Simulation summary

[r2SCANh] SrC2N4H2 in C2/c: optical permittivity ε_opt = 2.82, lowest optical phonon frequency ω_opt(Γ) = 98 cm⁻¹, ω_max(Γ) with LO–TO splitting = 3474 cm⁻¹
[r2SCANh] K2AgAuS2 in C2/m: optical permittivity ε_opt = 3.68, lowest optical phonon frequency ω_opt(Γ) = 61 cm⁻¹, ω_max(Γ) with LO–TO splitting = 375 cm⁻¹
[r2SCAN] monoclinic HfSi₂O₆ in C2/c: optical permittivity ε_opt = 2.93, lowest optical phonon frequency ω_opt(Γ) = 95 cm⁻¹, ω_max(Γ) with LO–TO splitting = 1195 cm⁻¹
[r2SCAN] trigonal Si₃₁C₃₃ in P3m1: optical permittivity ε_opt = 6.65, lowest optical phonon frequency ω_opt(Γ) = 116 cm⁻¹, ω_max(Γ) with LO–TO splitting = 982 cm⁻¹, average frequency ω_avg of the polar lattice vibrations = 803 cm⁻¹
[r2SCANh] Ba3Nb5O14N in Pc: optical permittivity ε_opt = 4.96, lowest optical phonon frequency ω_opt(Γ) = 33 cm⁻¹, ω_max(Γ) with LO–TO splitting = 1010 cm⁻¹
[r2SCANh] orthorhombic SnGeS₂ in Pmc2₁: optical permittivity ε_opt = 9.83, lowest optical phonon frequency ω_opt(Γ) = 39 cm⁻¹, ω_max(Γ) with LO–TO splitting = 331 cm⁻¹
[PBE0] cubic perovskite strontium hafnium oxide: optical permittivity ε_opt = 3.85, lowest optical phonon frequency ω_opt(Γ) = -34 cm⁻¹, ω_max(Γ) with LO–TO splitting = 763 cm⁻¹
[r2SCAN0] HoGeF7 in P21/c: optical permittivity ε_opt = 2.09, lowest optical phonon frequency ω_opt(Γ) = 74 cm⁻¹, ω_max(Γ) with LO–TO splitting = 724 cm⁻¹
[HSE06, on the structure from r2SCAN] marcasite lithium superoxide in Pnnm: optical permittivity ε_opt = 2.73
[HSEsol] monoclinic La₂YTa₃O₁₂ in C2/c: optical permittivity ε_opt = 4.15, lowest optical phonon frequency ω_opt(Γ) = 83 cm⁻¹, ω_max(Γ) with LO–TO splitting = 846 cm⁻¹, birefringence in the static limit = 1.70, frequency of the softest polar mode = 146 cm⁻¹
[HSE06] rhombohedral Sc₆WO₁₂ in R3̄: optical permittivity ε_opt = 4.40, lowest optical phonon frequency ω_opt(Γ) = 135 cm⁻¹, ω_max(Γ) with LO–TO splitting = 859 cm⁻¹
[r2SCAN0] monoclinic Cs₄Al₂O₄(O₂) in C2/m: optical permittivity ε_opt = 2.68, lowest optical phonon frequency ω_opt(Γ) = -10 cm⁻¹, ω_max(Γ) with LO–TO splitting = 949 cm⁻¹
[r2SCAN] BaLaScZrO6 in P21: optical permittivity ε_opt = 4.54, lowest optical phonon frequency ω_opt(Γ) = 87 cm⁻¹, ω_max(Γ) with LO–TO splitting = 738 cm⁻¹, average frequency ω_avg of the polar lattice vibrations = 163 cm⁻¹
[r2SCANh] hexagonal SrGa₂As₂O in P6₃mc: optical permittivity ε_opt = 7.72, lowest optical phonon frequency ω_opt(Γ) = 41 cm⁻¹, ω_max(Γ) with LO–TO splitting = 659 cm⁻¹
[HSE06, on the structure from r2SCAN+U] monoclinic Ca₄FeAl₅Si₆O₂₄(OH)₂ in Pm: optical permittivity ε_opt = 2.94
[r2SCANh] Ti3SnO7 in P21/m: optical permittivity ε_opt = 5.82, lowest optical phonon frequency ω_opt(Γ) = -83 cm⁻¹, ω_max(Γ) with LO–TO splitting = 948 cm⁻¹
[HSE06] CaZn2Ti2Nb2O12 in R-3: optical permittivity ε_opt = 4.35, lowest optical phonon frequency ω_opt(Γ) = 72 cm⁻¹, ω_max(Γ) with LO–TO splitting = 791 cm⁻¹
[HSE06, on the structure from r2SCAN+U] double perovskite barium nickel tungstate: optical permittivity ε_opt = 4.52
[r2SCAN] cubic Si₅As₆H₂ in I4̄3m: optical permittivity ε_opt = 8.07, lowest optical phonon frequency ω_opt(Γ) = 59 cm⁻¹, ω_max(Γ) with LO–TO splitting = 2181 cm⁻¹, dielectric factor 1/ε∞ − 1/ε0 in the Fröhlich coupling = 0.0182
[HSEsol] orthorhombic LiAlTiO₄ in Imma: optical permittivity ε_opt = 3.68, lowest optical phonon frequency ω_opt(Γ) = 45 cm⁻¹, ω_max(Γ) with LO–TO splitting = 828 cm⁻¹
[r2SCAN] LaGaN2 in I-42d: optical permittivity ε_opt = 7.44, lowest optical phonon frequency ω_opt(Γ) = 129 cm⁻¹, ω_max(Γ) with LO–TO splitting = 662 cm⁻¹, average frequency ω_avg of the polar lattice vibrations = 194 cm⁻¹
[HSE06+D3] tetragonal CuSi₂BP₄ in I4̄2m: optical permittivity ε_opt = 10.44, lowest optical phonon frequency ω_opt(Γ) = 143 cm⁻¹, ω_max(Γ) with LO–TO splitting = 744 cm⁻¹
[HSE06] orthorhombic Sb₄B₂O₉ in Pmmn: optical permittivity ε_opt = 2.70, lowest optical phonon frequency ω_opt(Γ) = -22 cm⁻¹, ω_max(Γ) with LO–TO splitting = 1460 cm⁻¹
[r2SCAN] KNa2Pb3Mg3In3Se12 in I222: optical permittivity ε_opt = 8.78, frequency of the lowest-lying optical mode = -48 cm⁻¹, ω_max(Γ) with LO–TO splitting = 301 cm⁻¹, maximum principal refractive index n_max = 3.00, average transverse effective charge of indium = 2.91 e
[HSE06, on the structure from r2SCAN+U] wolframite nickel(II) tungstate: optical permittivity ε_opt = 4.94
[r2SCAN] monoclinic InSb₂Se₂S₂Cl in C2/m: optical permittivity ε_opt = 9.47
[r2SCAN] triclinic K₂Mg₃Te₄ in P1: optical permittivity ε_opt = 4.58
[r2SCAN] orthorhombic Ba₂MoO₅ in P2₁2₁2₁: optical permittivity ε_opt = 4.31, lowest optical phonon frequency ω_opt(Γ) = 39 cm⁻¹, ω_max(Γ) with LO–TO splitting = 830 cm⁻¹, average frequency ω_avg of the polar lattice vibrations = 126 cm⁻¹
[r2SCAN] orthorhombic InGe₂P in Pmn2₁: optical permittivity ε_opt = 13.50
[r2SCAN] monoclinic lithium metavanadate (LiVO₃) in P2₁/c: optical permittivity ε_opt = 3.59, lowest optical phonon frequency ω_opt(Γ) = 52 cm⁻¹, ω_max(Γ) with LO–TO splitting = 1040 cm⁻¹, average frequency ω_avg of the polar lattice vibrations = 207 cm⁻¹
[r2SCANh] orthorhombic LuBiS₃ in Pnma: optical permittivity ε_opt = 7.60, lowest optical phonon frequency ω_opt(Γ) = 33 cm⁻¹, ω_max(Γ) with LO–TO splitting = 343 cm⁻¹
[HSE06] cubic In₂Ti₂O₇ in Fd3̄m: optical permittivity ε_opt = 5.37, lowest optical phonon frequency ω_opt(Γ) = -81 cm⁻¹, ω_max(Γ) with LO–TO splitting = 827 cm⁻¹